DFT results

Compound; Space group; System; Method; Remark; Result
InGaS2; R3m; sheet, 2 layers; DFT (LDA); doubtful; ionization energy 5.85 eV
ordered FeSe0.5S0.5; -; nanosheet; DFT-PBE; doubtful; "mean distance to the nearest neighbour 2.199 Å; height between the outermost atoms 2.805 Å; lattice constant a 5.138 Å; lattice constant b 5.142 Å; mean distance from S to its 4 nearest neighbours 2.163 Å; mean distance from Se to its 4 nearest neighbours 2.309 Å"